gaseous RuCl(NH2), name: amidochlororuthenium; r2SCAN-D4//ωB97X-D3(BJ) (remark: not checked against measurements); vertical IE 8.52 eV; ionization energy (adiabatic) 8.24 eV; vertical electron affinity EA_v 1.67 eV; electron affinity E(optimized neutral) − E(optimized anion) 1.75 eV
amorphous ternary oxide containing gallium and zinc in a mole ratio of 1 to 2, O atom (neighbours Zn at 1.95 Å (which has 4 O), Zn at 1.96 Å (4 O), Zn at 1.97 Å (5 O), Zn at 2.08 Å (5 O); 2.37 Å from the defect) at interstitial H (charge 0; as H on metal; nearest metals Zn at 1.9 Å, Zn at 1.9 Å, Zn at 2.8 Å, Ga at 2.9 Å and Ga at 3.4 Å); r²SCAN (remark: a learned potential made the glass; the structure isn't a minimum in HSE06; this form is never the stable one in HSE06); N_s↑ − N_s↓ in the atom's PAW sphere 0.007 electrons; α minus β p-electron population in the atom's PAW sphere 0.159 electrons
P21/c ZrO₂ with 3.12% of the cations replaced by Ge and 3.12% by Ti, zero pressure, one Zr₃₀GeTiO₆₄ SQS; LDA (remark: not checked against measurements); ε_∞ (mean) 5.35
HfO₂ (amorphous), one H2 molecule, at the minimum-energy site of one simulation cell, centre 2.41 Å from the closest atom of the guest-free glass, closest contact H···O = 2.20 Å; PBE0-D3(BJ) on r2SCAN+rVV10 geometries (remark: not checked against measurements; a learned potential made the glass; for the intact gas, which may also react with the glass); solution energy (relative to the free gas, negative if bound) -0.08 eV
LaF3(0001), reaction La(OCH3)2* + F* + Si(CH3)3(OCH3)(g) → La(OCH3)3* + SiF(CH3)3(g) at a top La atom (originally bonded to 9 F), 1.33 nm² cell; HSE06-D3(BJ)//r2SCAN+rVV10 (remark: not checked against measurements); ΔE_rxn for the ligand-uptake step 0.07 eV
In-Ga-Zn oxide (amorphous, 2:1:2 metal atomic ratio), O atom (neighbours In at 2.09 Å (which has 5 O), In at 2.12 Å (4 O), In at 2.23 Å (6 O), In at 2.47 Å (7 O); 2.52 Å from the defect) at an O vacancy (charge 0; the missing O was bonded to 3 In; nearest metals In at 1.8 Å, In at 1.9 Å, In at 2.5 Å, In at 3.2 Å and Zn at 3.5 Å); HSE06 on r2SCAN geometries (remark: such values missed their lab check; a learned potential made the glass); C_Q(¹⁷O) 2.59 MHz; asymmetry η_Q of the quadrupole coupling tensor 0.04
amorphous SiBCN network in which 8% of the atoms are hydrogen (simulation cell Si₂₈B₂₄N₅₄C₈H₁₀), reaction Si-C + H2O → Si-OH + H-C of one molecule with one Si-C bond, at the bond giving the lowest saddle point located; PBE0-D3(BJ) on r2SCAN+rVV10 geometries (remark: barely checked against measurements; the glass is a bond-switching model; this glass's gap and easiest reactions may be those of defects; probably about 0.2 eV too low, to judge by coupled cluster on molecules; the molecule may have easier ways to react; a higher saddle may lie on the way); activation energy E_a from the lowest-energy pre-reaction state at the bond 0.26 eV
silicon-rich hydrogenated amorphous silicon nitride (SiN:H) with 13% H (modelled as Si52N56H16), reaction Si-Si + H2O → Si-OH + H-Si of one molecule with one Si-Si bond, at one 2.34 Å bond picked as typical, with the attacked Si bonded to 3 N and 1 Si, and the leaving Si to 2 N and 2 Si at angles of 98°, 118° and 121° to the bond; r2SCAN+rVV10 (remark: the glass is a bond-switching model); computed zone-center band gap of the bare supercell before adding the molecule 2.65 eV; computed zone-center band gap of the supercell with the intact molecule next to the reaction site 2.59 eV; computed product-state energy gap of the cell at the Gamma point 2.65 eV
reaction MoH2Cp2(g) + 5/6 (CH3)3CNH2(g) → Mo(s) + 7/3 cyclo[CH2CH2CH2CHCH](g) + 5/6 CH3CN(g); optB88-vdW//rev-vdW-DF2 (remark: this method missed its lab check, putting depositions too far uphill); E_elec(products) − E_elec(reactants) 0.00 eV; reaction free energy ΔG(T = 200 °C, p_i = 1 bar for each gas) -1.05 eV; reaction free energy ΔG(T = 300 °C, p_i = 1 bar for each gas) -1.28 eV; reaction free energy ΔG(T = 400 °C, p_i = 1 bar for each gas) -1.50 eV
In-Ga-Zn oxide (amorphous, 1:1:4 metal atomic ratio), O atom (bonded to 1 In and 3 Zn; 2.75 Å from the defect) at an O vacancy holding two H (charge 0; as two H on metals; the missing O was bonded to 4 Zn; nearest metals Zn at 1.9 Å, Zn at 2.0 Å, Zn at 2.1 Å, Zn at 2.1 Å and Zn at 3.7 Å); LAK on r2SCAN geometries (remark: such values missed their lab check; a learned potential made the glass; includes a lasting rearrangement of the glass); C_Q(¹⁷O) 2.16 MHz
gaseous Sb(iPr)Cl2, name: dichloro(isopropyl)antimony; ωB97M-V without VV10//ωB97X-D3(BJ); permanent dipole moment (PDM) 3.21 D
zinc-blende SiC (3C, F-43m) with 3.7% N substitution on the Si sublattice (1.8×10²¹ dopants/cm³), non-SOC calculation, ordered array of charge-neutral dopants, undoped r2SCAN cell parameters, dopant point group 3m; TASK on r2SCAN geometries (remark: not checked against measurements; the valence band edge is ill-defined); computed mean height above the valence band edge of the majority-spin impurity band in the forbidden gap 1.10 eV; computed offset from the valence band maximum to the bottom of the majority-spin in-gap dopant band 0.65 eV; computed upper edge of the majority-spin impurity band in the gap, measured from the valence band maximum 1.43 eV; occupancy of the majority-spin in-gap impurity band 100 %; fraction of the majority-spin in-gap impurity band localized on N 35 %; weight of the majority-spin in-gap impurity band on the neighbors of N 35 %
TiN(100)-supported Ti_4 cluster (bare support), lowest total energy among the structures sampled, no cluster-surface reaction; RPBE (remark: the same calculation in r2SCAN+rVV10 missed its lab check); average adatom–adatom binding energy per atom of the cluster, isolated-adatom reference (positive = attractive) 1.30 eV; dissociation energy for loss of one atom as an isolated adatom 2.40 eV; formation energy per atom with respect to bulk metal 1.05 eV; cohesive energy per atom of the adsorbed cluster, including its bonding to the surface, vs. free atoms (positive = bound) 3.76 eV; binding energy relative to separate adsorbed clusters of 2 and 2 atoms (positive if bound) 2.32 eV
the aqueous cleavage of the Si-O bond of Si(CH3)2(OH)-OSiH3 (a cluster model of a low-k organosilicate) by HF2⁻, 3 further explicit waters, etchant at 1 mol/L, associative path; LC-ωPBE-D3(BJ)/SMD//B3LYP-D4 (remark: this method missed its lab check); relative Gibbs energy of the pre-reactive complex (25 °C, separated reactants as zero) 21.3 kJ mol⁻¹; activation free energy from the separated reactants to the first transition state (Si–F bond formation) at 25 °C 76.7 kJ mol⁻¹; relative Gibbs energy of the intermediate adduct (25 °C, separated reactants taken as zero) 70.1 kJ mol⁻¹; ΔG(TS2, Si–O cleavage + H transfer) vs. separated reactants at 25 °C 70.0 kJ mol⁻¹; free energy of the product complex with respect to the isolated reactants at 25 °C 25.7 kJ mol⁻¹
Zn+W co-substituted AlN in the zinc blende structure (cation site fractions: Zn 6.25%, W 2.08%), zero pressure, one Al₄₄Zn₃WN₄₈ SQS; r²SCAN (remark: not checked against measurements); total energy relative to the wurtzite structure 29.2 meV per formula unit
wet-etch step in which aqueous Cl⁻ breaks the Mo-O bond of the MoO₃ cluster model MoO₂(OH)-OMoO₂OH, with 3 extra explicit water molecules and 1 M etchant, route where the new group first attaches to the metal; ωB97M-V/SMD//B3LYP-D4 (remark: this method missed its lab check; the vibrations don't confirm a saddle; includes the metal's uptake of water; the metal may hold too few waters; forms with a further bridge, which can be much lower, were left out); G(TS2) − G(separated reactants) for the Mo–O bond-breaking step at 25 °C 23.6 kJ mol⁻¹
gas-phase reaction BMe2(nPr) → BHMe2 + propene; transition-state theory on PBE0-D3(BJ)//ωB97M-V (remark: not checked against measurements; the saddle lies below the separated products); log10 of the first-order rate coefficient at the high-pressure limit, in s⁻¹, at 200 °C -2.1; log10 of the first-order rate coefficient at the high-pressure limit, in s⁻¹, at 300 °C 0.4; log10 of the first-order rate coefficient at the high-pressure limit, in s⁻¹, at 400 °C 2.3
the gas-phase dissociative electron attachment e⁻ + BMe3(OH2) → BMe2(OH2) + CH3⁻; PBE0-D3(BJ)//ωB97X-D3(BJ) (remark: not checked against measurements); thermochemical threshold E_th(0 K) 4.18 eV
AlN (wurtzite), Sc content 25% of cation sites, zero pressure, one Al₃₆Sc₁₂N₄₈ SQS; LDA; a lattice parameter 3.203 Å; lattice parameter c 4.941 Å
the aqueous conversion of [Zr(NO3)(OH)3(H2O)2] (octahedral, singlet, ligand bound by 1 O) to [Zr(NO3)(OH)3(H2O)3] (capped octahedral, singlet, ligand bound by 1 O), balanced by liquid water; ligand, in any protonation state: nitrate; ωB97M-V/SMD//B3LYP-D4 with 12 explicit outer waters and a learned potential's vibrations (remark: not checked against measurements; unsure by about 10 kJ/mol); standard ΔG at 25 °C 15.0 kJ mol⁻¹
substrate-free ultrathin film of anatase-type TiO₂ (parent space group I41/amd, (112) orientation, 4 cation layers), no adsorbates; HSE06 on r2SCAN+rVV10 geometries (remark: this method missed its lab check; the k-mesh can miss a band edge); average bulk-referenced IP of the two surfaces 8.93 eV
thermal ALD of Ru on Ru(0001) from Ru(Me-amd)2(CO)2, then O2, then CH3OH, doses: 10 Pa for 2 s then 100 Pa for 10 s then 100 Pa for 10 s, with 5 s purges, Me-amd: N,N'-dimethylacetamidinate; a mean-field microkinetic model on rev-vdW-DF2 (worse than guessing on published processes) (remark: this model missed its lab check; the model has no sink for the precursor's carbon, so any that stays limits growth; self-limited growth); net growth per cycle (GPC) of Ru at 200 °C 0.96 atoms/nm²; net growth per cycle (GPC) of Ru at 300 °C 2.8 atoms/nm²; net growth per cycle (GPC) of Ru at 400 °C 2.3 atoms/nm²
gas-phase dissociative ionization e⁻ + Hf(EtCp)(NMe2) → Hf(EtCp)⁺ + NMe2 + 2 e⁻; r2SCAN-D4//ωB97X-D3(BJ) (remark: not checked against measurements; a ground state's spin is unsure); thermochemical threshold E_th(0 K) 9.49 eV
YPdGa₂ (space group Cmcm), r2SCAN-relaxed structure, a < c < b; LAK; ballistic conductance per unit area across the (001) plane 0.454 ×10¹⁵ S/m²; ballistic conductance per unit area across the (100) plane 0.505 ×10¹⁵ S/m²; ballistic conductance per unit area across the (010) plane 0.428 ×10¹⁵ S/m²; ballistic conductance per unit area across the (110) plane 0.493 ×10¹⁵ S/m²; ballistic conductance per unit area across the (101) plane 0.500 ×10¹⁵ S/m²; ballistic conductance per unit area across the (011) plane 0.476 ×10¹⁵ S/m²